{"formula": "zinc-blende boron monophosphide(110)", "case": "6.4 Å film", "xc": "r²SCAN", "ionization potential (IP) [eV]": 5.97}